crystal	space group	case	functional	remark	result
cubic NaBaHgBi	F4̄3m	-	DFT-HSE06	doubtful	direction-averaged hole mass mh (harmonic mean) 0.218 m₀
monoclinic Sr₂LaRh	Cm	neutral La interstitial, 36-atom cell, from the pure elements	r2SCAN+SOC	doubtful: it includes the strain energy of another functional's geometry	formation enthalpy 0.94 eV
orthorhombic GeCu₂O₄	Fddd	Pd incorporated on the Cu sublattice, 1 in 8	DFT-r2SCAN	-	computed largest energy gap near the Fermi level 0.776 eV; computed HOMO-LUMO gap 0.776 eV
tetragonal CaNiN	P4₂/mmc	Mg incorporated on the Ni sublattice, 1 in 8	r2SCAN+rVV10	-	average DOS within approximately ±0.4 eV of the Fermi level 0.373 states/eV per atom; spin polarization near the Fermi level -21.29 %; highest spin magnetic moment among all atomic sites 0.675 Bohr magnetons
tetragonal Pd₅Cu₂Sb	I4/mmm	-	DFT-PBEsol	-	formation energy per atom -0.28 eV/atom
orthorhombic Ba₂Al₄Si₃Ge	C222	As incorporated on the Si sublattice (5-fold site), 1 in 9	DFT-HSE06	-	substitution energy E_sub -0.32 eV
triclinic Ca₄GeTe₃Se₂	P1	-	PET-OMAD-S (machine-learned potential)	-	V/N 28.3 Å3/atom
triclinic Ga₈Se₃S₅	P1	neutral Se vacancy (site 1 of 3), 32-atom cell, from the pure elements	HSE06+D3(BJ)	doubtful: it includes the strain energy of another functional's geometry	formation enthalpy 3.18 eV
Cs₂TlMnCl₆	-	(110)-cut slab, about 8 Å thick (on the ordered crystal's own axes), with F for the outermost Cl	DFT-r2SCAN	-	conduction band minimum below the vacuum level 4.37 eV
Pt3In7	Im-3m	Al substituting for Pt, 1 in 12	r2SCAN+rVV10	doubtful	substitution energy E_sub 2.05 eV
Sc3Ru2Pt	P4/mmm	-	MACE-MPA-0 (machine-learned potential)	-	V/N 16.9 Å3/atom
orthorhombic YZn₂Ge₂	Cmcm	(001) face, 7.9 Å film	SG4	-	average DOS within approximately ±0.2 eV of the Fermi level 0.431 states/eV per atom
tetragonal Hf₃Si₂	P4/mbm	Ru incorporated on the Hf sublattice (4-fold site), 1 in 24	DFT-HSE06	-	average DOS within approximately ±0.4 eV of the Fermi level 0.465 states/eV per atom
orthorhombic MgZnO₂	Pna2₁	(100) face, 5.7 Å film	MACE-MPA-0 (machine-learned potential)	-	surface energy per unit area 1.05 J m-2
monoclinic Ba₂PdPH	P2₁/m	(010) face, 6.6 Å film	DFT (LDA)	-	conduction band minimum below the vacuum level 2.11 eV
Ba2Cu2Cr2TeS5	Pm	-	PBEsol+DMFT	-	computed energy gap 0.78 eV
rhombohedral NaBa₃RuO₆	R3̄c	-	PBEsol+DMFT	not the ground state	maximum long-time d-shell magnetic moment in the paramagnetic phase 2.363 Bohr magnetons; largest instantaneous d-electron local moment 2.678 Bohr magnetons
hexagonal La₂RhSi₃	P6/mmm	-	DFT-HSE06	-	average DOS within approximately ±0.4 eV of the Fermi level 0.356 states/eV per atom
cubic BaPdP	P2₁3	neutral P vacancy, 24-atom cell, from the pure elements	AM05	doubtful: it includes the strain energy of another functional's geometry	formation enthalpy 2.93 eV
cubic W₃Ge	Pm3̄n	neutral W-on-Ge antisite defect, 32-atom cell	DFT-r2SCAN	-	average DOS within approximately ±0.4 eV of the Fermi level 0.500 states/eV per atom
monoclinic CaTa₂O₆	C2/m	(010) face, 3.8 Å film	DFT-HSE06	-	surface energy per unit area 0.83 J m-2
orthorhombic Sr₂CaSe₃	Cmcm	-	MACE-MPA-0 (machine-learned potential)	-	bulk elastic modulus 41 GPa
orthorhombic Cr₂O₃	Immm	(010) face, 5.8 Å film	SOGGA	not the ground state	surface energy per unit area 1.26 J m-2
VHfTaC3	I4mm	(100) surface, 6.3 Å film	DFT-HSE06	-	computed energy gap 0.00 eV
trigonal LaGa₂Si₂	P3̄m1	-	DFT-PBEsol	-	bulk elastic modulus 75 GPa
monoclinic RhPt₈Pd₂	C2/m	(100) face, 13.6 Å film	DFT-r2SCAN	-	computed energy gap 0.00 eV
trigonal Zr₂NbCN₂	P3̄m1	(112̄0) face, 9.6 Å film	DFT-HSE06	-	average DOS within approximately ±0.2 eV of the Fermi level 0.252 states/eV per atom
cubic MgRhPdZn	F4̄3m	In incorporated on the Mg sublattice, 1 in 8	DFT-HSE06	doubtful	substitution energy E_sub 0.03 eV
tetragonal Pb₂CdSSe₂	I4mm	(110) face, 11.9 Å film	DFT-HSE06	-	mean nearest-neighbor separation 2.727 Å; separation of the film's two opposite outermost atomic planes 9.075 Å; minimum distance between any two atoms 2.557 Å
cubic TaGe	F4̄3m	-	DFT-r2SCAN	-	a 5.813 Å; density ρ 8.574 g/cm³; mean nearest-neighbor separation 2.517 Å; Ta–neighbour distance averaged over the 4 closest atoms 2.517 Å
P2WO8	-	N substituting for P in a sheet, 1 in 6	HISS	doubtful	VBM depth below vacuum 11.84 eV
orthorhombic W₂B₃	Imm2	(100) face, 9.1 Å film	DFT-HSE06	doubtful: it includes the strain energy of another functional's geometry	surface energy per unit area 3.66 J m-2